{"compound": "tetragonal MgSr4", "space_group": "I4/mmm", "method": "r2SCAN meta-GGA", "magnetic moment at the Mg site [Bohr magnetons]": 0.06}
{"compound": "monoclinic NpSrRb2O4", "space_group": "P2/m", "method": "r2SCAN+U", "magnetic moment at the Np site [Bohr magnetons]": 2.59}
{"compound": "FeNi6Rh2", "space_group": "C2/m", "method": "r2SCAN meta-GGA", "magnetic moment at the Fe site [Bohr magnetons]": 3.21, "magnetic moment at the Rh site [Bohr magnetons]": 0.79}
{"compound": "monoclinic VKO2Cl", "space_group": "P2_1/m", "method": "r2SCAN+U", "magnetic moment at the V site [Bohr magnetons]": 0.72}
{"compound": "Mg3MnNi8", "space_group": "R3m", "method": "r2SCAN meta-GGA", "magnetic moment at the Mn site [Bohr magnetons]": 4.04}
{"compound": "tetragonal CoMn4Hf5", "space_group": "P4/mmm", "method": "r2SCAN meta-GGA", "magnetic moment at the Co site [Bohr magnetons]": -1.16}
{"compound": "tetragonal CoMoNb2", "space_group": "P4/mmm", "method": "r2SCAN meta-GGA", "magnetic moment at the Mo site [Bohr magnetons]": -0.07, "magnetic moment at the Co site [Bohr magnetons]": 1.61}
{"compound": "cubic InGd3", "space_group": "Pm-3m", "method": "r2SCAN meta-GGA", "magnetic moment at the Gd site [Bohr magnetons]": 7.55, "magnetic moment at the In site [Bohr magnetons]": -0.21}
{"compound": "triclinic Sn2GaCeCl8", "space_group": "P-1", "method": "r2SCAN+U", "magnetic moment at the Ce site [Bohr magnetons]": 1.00}
{"compound": "Cm2Sb", "space_group": "I4/mmm", "method": "r2SCAN+rVV10", "magnetic moment at the Sb site [Bohr magnetons]": -0.11}
{"compound": "La6PdIn2", "space_group": "P-62m", "method": "r2SCAN meta-GGA", "magnetic moment at the In site [Bohr magnetons]": -0.05}
{"compound": "rhombohedral NpBi6O12", "space_group": "R-3", "method": "r2SCAN meta-GGA", "magnetic moment at the Np site [Bohr magnetons]": 1.03}
{"compound": "monoclinic TiAlCa2O6", "space_group": "C2/m", "method": "r2SCAN meta-GGA", "magnetic moment at the Ti site [Bohr magnetons]": -0.04}
{"compound": "cubic PuIn3Cs4Br12", "space_group": "Im-3m", "method": "r2SCAN+rVV10", "magnetic moment at the Pu site [Bohr magnetons]": 4.83}
{"compound": "Rb3PaPu2Te6", "space_group": "C2/m", "method": "r2SCAN+rVV10", "magnetic moment at the Pa site [Bohr magnetons]": 1.19, "magnetic moment at the Pu site [Bohr magnetons]": 5.24}
{"compound": "rhombohedral V2Nb2EuO11", "space_group": "R-3m", "method": "r2SCAN meta-GGA", "magnetic moment at the Eu site [Bohr magnetons]": 6.57, "magnetic moment at the Nb site [Bohr magnetons]": 0.04, "magnetic moment at the V site [Bohr magnetons]": 0.03}
{"compound": "orthorhombic CoEu2BaO5", "space_group": "Immm", "method": "r2SCAN+U", "magnetic moment at the Eu site [Bohr magnetons]": 6.08, "magnetic moment at the Co site [Bohr magnetons]": 2.31}
{"compound": "CmCuZnAs2", "space_group": "P3m1", "method": "r2SCAN meta-GGA", "local magnetic moment on Cm [Bohr magnetons]": 6.75}
{"compound": "trigonal WNaCsF6", "space_group": "P-31c", "method": "r2SCAN+U", "magnetic moment at the W site [Bohr magnetons]": 0.95, "magnetic moment at the F site [Bohr magnetons]": 0.03}
{"compound": "rhombohedral PuInNa2Br6", "space_group": "R3", "method": "r2SCAN+rVV10", "magnetic moment at the Pu site [Bohr magnetons]": 4.81}
{"compound": "NaYbP2O7", "space_group": "P21/c", "method": "r2SCAN meta-GGA", "magnetic moment at the Yb site [Bohr magnetons]": 0.95}
{"compound": "tetragonal Pt12Rh3Ni", "space_group": "P4/mmm", "method": "r2SCAN meta-GGA", "magnetic moment at the Ni site [Bohr magnetons]": 1.07}
{"compound": "tetragonal Mn2Ac2As2O3", "space_group": "I4/mmm", "method": "r2SCAN meta-GGA", "magnetic moment at the Mn site [Bohr magnetons]": 3.64, "magnetic moment at the As site [Bohr magnetons]": -0.15}
{"compound": "KAgUS3", "space_group": "P21/m", "method": "r2SCAN+rVV10", "magnetic moment at the U site [Bohr magnetons]": 1.91}
{"compound": "orthorhombic NpAuKSe3", "space_group": "Cmcm", "method": "r2SCAN+rVV10", "magnetic moment at the Au site [Bohr magnetons]": -0.05, "magnetic moment at the Np site [Bohr magnetons]": 3.12}
{"compound": "hexagonal Cu3BrCl3", "space_group": "P6_3/m", "method": "r2SCAN+U+rVV10", "magnetic moment at the Cu site [Bohr magnetons]": 0.06}
{"compound": "cubic AlMnV6", "space_group": "Pm-3", "method": "r2SCAN meta-GGA", "magnetic moment at the V site [Bohr magnetons]": 0.34, "magnetic moment at the Mn site [Bohr magnetons]": -2.64}
{"compound": "orthorhombic PuPaCa2O8", "space_group": "Cmmm", "method": "r2SCAN meta-GGA", "magnetic moment at the Pu site [Bohr magnetons]": 1.09}
{"compound": "orthorhombic CoFe3Ti4", "space_group": "Pmmm", "method": "r2SCAN meta-GGA", "magnetic moment at the Co site [Bohr magnetons]": 1.26}
{"compound": "rhombohedral UCe3Rb4Te8", "space_group": "R-3m", "method": "r2SCAN+rVV10", "magnetic moment at the Ce site [Bohr magnetons]": 1.05, "magnetic moment at the U site [Bohr magnetons]": 2.81}
{"compound": "monoclinic PuHg2F8", "space_group": "C2", "method": "r2SCAN meta-GGA", "magnetic moment at the Pu site [Bohr magnetons]": 3.50}
{"compound": "orthorhombic CrNiCs2S4", "space_group": "Fddd", "method": "r2SCAN+rVV10", "magnetic moment at the Ni site [Bohr magnetons]": 0.31, "magnetic moment at the Cr site [Bohr magnetons]": -0.40}